First-principles data

ωB97M-V//ωB97X-D3(BJ) gives the protolytic cleavage of a ligand from HfI4 by (CH3)2NNH2 yielding Hf(CH3N(CH3)NH)I3 and HI in the gas phase (remark: this method missed its lab check on activation energies) a ΔHTS (298 K, singlet, step 1 of 2, vs. separated reactants) of -0.9 kJ/mol.

PBE0-D3(BJ)//ωB97X-D3(BJ) gives the gas-phase ligand metathesis Rh(hfac)(CO)2 + AlH(CH3)2 → RhH(CO)2 + Al(hfac)(CH3)2 (hfac: hexafluoroacetylacetonate) (remark: not checked against measurements) a ΔHTS (298 K, singlet, step 1 of 2, vs. separated reactants) of -27.7 kJ/mol.

r2SCAN-D4//ωB97X-D3(BJ) predicts that the homogeneous gas reaction in which NiCl2 oxidatively adds N2H4 to afford Ni(NH2)2Cl2 (remark: the same calculation in ωB97M-V missed its lab check on activation energies; spin-contaminated) has a ΔHTS (T = 298 K, triplet, step 2/2, rel. to separated reactants) of 39.8 kJ/mol.

ωB97M-V//ωB97X-D3(BJ) gives the metathesis reaction Ti(CH3)2I2 + Al(CH3)3 → Ti(CH3)3I + Al(CH3)2I in the gas phase (remark: not checked against measurements; a lower saddle may exist; part of the path wasn't followed, so the barrier may be higher) an enthalpy barrier at 298 K for the singlet channel relative to the free reactants of 17.3 kJ/mol.

ωB97M-V//ωB97X-D3(BJ) gives the ligand-exchange reaction (COD)Pt(CH3)2 + SiH2I2 → (COD)Pt(CH3)I + SiH2ICH3 in the gas phase (cod: 1,5-cyclooctadiene) (remark: not checked against measurements; part of the path wasn't followed, so the barrier may be higher) a ΔHTS (298 K, singlet, step 1 of 2, vs. separated reactants) of 86.1 kJ/mol.

ωB97M-V//ωB97X-D3(BJ) gives the protonolysis reaction Pt(CH3O)F5(g) + CH3OH(g) → Pt(CH3O)2F4(g) + HF(g) (remark: this method missed its lab check on activation energies; a species has a lower, rearranged form; one step's saddle wasn't found in DFT; strong spin-orbit coupling is left out) a ΔHTS (T = 298 K, triplet, step 2/2, rel. to separated reactants) of -14.3 kJ/mol.

ωB97M-V//ωB97X-D3(BJ) predicts that the metathesis reaction Mo(CH2CHCH2)4 + BH3 → MoH(CH2CHCH2)3 + BH2CH2CHCH2 in the gas phase (remark: not checked against measurements) has a ΔHTS (298 K, singlet, step 1 of 2, vs. separated reactants) of 45.1 kJ/mol.

ωB97M-V//ωB97X-D3(BJ) gives the metathesis reaction RhCl3 + Ga(CH3)3 → Rh(CH3)Cl2 + Ga(CH3)2Cl in the gas phase (remark: not checked against measurements; a ground state's spin is unsure) a ΔHTS (298 K, singlet, step 2 of 2, vs. separated reactants) of -113.6 kJ/mol.

PBE0-D3(BJ)//ωB97X-D3(BJ) predicts that the gas-phase reaction Rh(acac)(cod) + SiHCl3 = Rh(SiCl3)(cod) + acacH (Hacac: acetylacetone (enol), acac: acetylacetonate, cod: 1,5-cyclooctadiene) (remark: not checked against measurements) has a ΔHTS (298 K, singlet, step 2 of 2, vs. separated reactants) of 56.7 kJ/mol.

PW6B95-D3(BJ)//ωB97X-D3(BJ) predicts that the gas-phase silylation Rh(EtCp)(cod) + SiH4 → Rh(SiH3)(cod) + EtCpH (EtCpH: 1-ethylcyclopentadiene, cod: 1,5-cyclooctadiene) (remark: not checked against measurements; part of the path wasn't followed, so the barrier may be higher; a lower saddle may exist) has a ΔHTS (298 K, singlet, step 1 of 2, vs. separated reactants) of 120.1 kJ/mol.

r2SCAN-D4//ωB97X-D3(BJ) gives the metathesis reaction IrCl(CO)3 + Si2H6 → IrH(CO)3 + SiH3SiH2Cl in the gas phase (remark: not checked against measurements) a ΔHTS (298 K, singlet, step 2 of 2, vs. separated reactants) of 30.8 kJ/mol.

ωB97M-V//ωB97X-D3(BJ) gives the gas-phase reaction Mo(CO)5 + SiH(OSiH3)3 → MoH(Si(OSiH3)3)(CO)5 (second reactant: a molecular model of a hydride; surface modeled: silica) (remark: not checked against measurements; the saddle lies below the product; a lower saddle may exist; part of the path wasn't followed, so the barrier may be higher) an enthalpy barrier at 298 K for the singlet channel relative to the free reactants of -86.4 kJ/mol.

ωB97M-V//ωB97X-D3(BJ) predicts that the homogeneous gas reaction in which IrCl3 oxidatively adds SiH2Cl2 to afford IrH(SiHCl2)Cl3 (remark: this method missed its lab check on activation energies; strong spin-orbit coupling is left out) has a ΔHTS (T = 298 K, triplet, step 1/2, rel. to separated reactants) of -40.7 kJ/mol.

r2SCAN-D4//ωB97X-D3(BJ) gives the silylation Pt(CH3)2(cod) + SiHCl3 = Pt(SiCl3)(CH3)(cod) + CH4, gas phase (cod: 1,5-cyclooctadiene) (remark: not checked against measurements) a ΔHTS (298 K, singlet, step 2 of 2, vs. separated reactants) of 34.0 kJ/mol.

ωB97M-V//ωB97X-D3(BJ) gives the reaction of gaseous Mo(CH2CHCH2)Cp(CO)2 with BCl3 to give MoCpCl(CO)2 and BCl2CH2CHCH2 (remark: not checked against measurements) a ΔHTS (298 K, singlet, step 2 of 2, vs. separated reactants) of 26.7 kJ/mol.

r2SCAN-D4//ωB97X-D3(BJ) predicts that the ligand-exchange reaction Si(CH3)3(N(CH3)2) + SiCl(CH3)3 → SiCl(CH3)2(N(CH3)2) + Si(CH3)4 in the gas phase (remark: not checked against measurements) has a ΔHTS (298 K, singlet, step 1 of 2, vs. separated reactants) of 209.5 kJ/mol.

PBE0-D3(BJ)//ωB97X-D3(BJ) predicts that the gas-phase ligand exchange Rh(C2H4)2(acac) + GeH4 → RhH(C2H4)2 + GeH3OC(CH3)(CHC(CH3)(O)) (acac: acetylacetonate) (remark: not checked against measurements; a far lower saddle may exist) has a ΔHTS (298 K, singlet, step 2 of 2, vs. separated reactants) of 131.1 kJ/mol.

ωB97M-V//ωB97X-D3(BJ) gives the homogeneous gas-phase silylation step IrCl(CO)3 + SiHCl3 → Ir(SiCl3)(CO)3 + HCl (remark: not checked against measurements) a ΔHTS (298 K, singlet, step 2 of 2, vs. separated reactants) of 40.7 kJ/mol.

r2SCAN-D4//ωB97X-D3(BJ) gives the gas-phase reaction CoCp2 + Si(NH2)4 → Co(NH2)Cp + Si(NH2)3(cyclo[CHCHCHCHCH]) (second reactant: a molecular model of an amino group; surface modeled: silicon nitride) (remark: not checked against measurements; DFT didn't confirm the whole path; the saddle lies below the separated products; another of the model's groups binds in the highest saddle, which may lie too low; part of the path wasn't followed, so the barrier may be higher) a transition-state enthalpy at 298 K (relative to the separated reactants, doublet path) of 133.4 kJ/mol.

ωB97M-V//ωB97X-D3(BJ) gives the gas-phase oxygen transfer RuH2(PF3)3 + N2O → RuH2(O)(PF3)3 + N2 (remark: this method missed its lab check on activation energies; a far lower saddle may exist) a ΔHTS (T = 298 K, triplet, step 1/2, rel. to separated reactants) of 172.9 kJ/mol.

PW6B95-D3(BJ)//ωB97X-D3(BJ) predicts that the gas-phase ligand exchange MoOF4 + TiCl4 → MoOClF3 + TiCl3F (remark: not checked against measurements; part of the path wasn't followed, so the barrier may be higher) has an enthalpy barrier at 298 K for the singlet channel relative to the free reactants of 17.0 kJ/mol.

PW6B95-D3(BJ)//ωB97X-D3(BJ) gives the gas-phase ligand exchange Ir(Me-amd)(CO)2 + Al(CH3)3 → Ir(CH3)(CO)2 + Al(Me-amd)(CH3)2 (Me-amd: N,N'-dimethylacetamidinate) (remark: not checked against measurements; one step's saddle wasn't found in DFT) a ΔHTS (298 K, singlet, step 1 of 2, vs. separated reactants) of -31.8 kJ/mol.

ωB97M-V//ωB97X-D3(BJ) predicts that the gas-phase ligand exchange Ir(EtCp)(CO)2 + AlH3 → IrH(CO)2 + AlH2(EtCp) (remark: not checked against measurements; one step's saddle wasn't found in DFT) has a ΔHTS (298 K, singlet, step 1 of 2, vs. separated reactants) of 29.9 kJ/mol.

PBE0-D3(BJ)//ωB97X-D3(BJ) predicts that the gas-phase ligand exchange Ru(dmpd)2 + AlCl3 → Ru(dmpd)Cl + Al(dmpd)Cl2 (dmpd: 2,4-dimethylpentadienyl) (remark: not checked against measurements) has a ΔHTS (298 K, singlet, step 1 of 2, vs. separated reactants) of -29.3 kJ/mol.

PBE0-D3(BJ)//ωB97X-D3(BJ) predicts that the gas-phase reaction Ru(EtCp)(dmpd) + Si(NH2)4 → Ru(dmpd)(NH2) + Si(NH2)3(cyclo[C(CH2CH3)CHCHCHCH]) (second reactant: a molecular model of an amino group; surface modeled: silicon nitride; dmpd: 2,4-dimethylpentadienyl) (remark: not checked against measurements; another of the model's groups binds in the highest saddle, which may lie too low; a lower saddle may exist) has a ΔHTS (298 K, singlet, step 2 of 2, vs. separated reactants) of 213.5 kJ/mol.

r2SCAN-D4//ωB97X-D3(BJ) predicts that the metathesis reaction TaI5 + BCl3 → TaClI4 + BCl2I in the gas phase (remark: not checked against measurements) has a ΔHTS (298 K, singlet, step 1 of 2, vs. separated reactants) of 11.8 kJ/mol.

ωB97M-V//ωB97X-D3(BJ) gives the gas-phase reaction Mo(N(CH3)2)4 + cyclo[NHSiH2NHSiH2] → Mo(NHSiH2NHSiH2N(CH3)2)(N(CH3)2)3 (second reactant: a molecular model of a silazane ring of two Si; surface modeled: silicon nitride) (remark: not checked against measurements; a structure keeps a stray imaginary mode; part of the path wasn't followed, so the barrier may be higher; one step's saddle wasn't found in DFT) a ΔHTS (298 K, singlet, step 1 of 2, vs. separated reactants) of -5.1 kJ/mol.

ωB97M-V//ωB97X-D3(BJ) gives the gas-phase ligand exchange Mo(N(CH3)2)4 + Si2H6 → MoH(N(CH3)2)3 + CH3N(CH3)SiH2SiH3 (remark: not checked against measurements) a ΔHTS (T = 298 K, triplet, step 1/2, rel. to separated reactants) of 43.0 kJ/mol.

CCSD(T)//ωB97X-D3(BJ) predicts that the gas-phase ligand exchange TiCpCl3 + AlH3 → TiHCl3 + AlH2Cp (remark: not checked against measurements; one step's saddle wasn't found in DFT; its basis overbinds saddles with such heavy atoms, so the barrier is probably too low) has a ΔHTS (298 K, singlet, step 1 of 2, vs. separated reactants) of 33.7 kJ/mol.

r2SCAN-D4//ωB97X-D3(BJ) gives the gas-phase silylation reaction Ti(N(CH3)2)4 + SiH2Cl2 → Ti(N(CH3)2)3(SiHCl2) + HN(CH3)2 (remark: not checked against measurements; part of the path wasn't followed, so the barrier may be higher) a ΔHTS (298 K, singlet, step 1 of 2, vs. separated reactants) of 49.2 kJ/mol.

ωB97M-V//ωB97X-D3(BJ) predicts that the metathesis reaction TiF4 + SnCl4 → TiClF3 + SnCl3F in the gas phase (remark: not checked against measurements) has a ΔHTS (298 K, singlet, step 1 of 2, vs. separated reactants) of 27.6 kJ/mol.

CCSD(T)//ωB97X-D3(BJ) gives the gas-phase reaction between WO2Cl2 and GeH2 yielding the insertion product WO2(GeH2Cl)Cl (remark: the same calculation in ωB97M-V missed its lab check on activation energies; its basis overbinds saddles with such heavy atoms, so the barrier is probably too low) a ΔHTS (298 K, singlet, step 2 of 2, vs. separated reactants) of -129.4 kJ/mol.